As measured, TiS2 (P-3m1) has a band gap of 0.17 eV (1T). Within HSEsol, 1T-TiS$_2$ is found to have a theoretical energy band gap of 0.47 eV. Within r2SCAN0, lawsonite (CaAl$_2$Si$_2$O$_7$(OH)$_2$·H$_2$O) in Cmcm is found to have a theoretical energy band gap of 8.52 eV.